PBEsol gives the (010) face of AsCsZn (C2/m, monoclinic) (t_film = 8.3 Å) an electron affinity (EA) of 1.80 eV.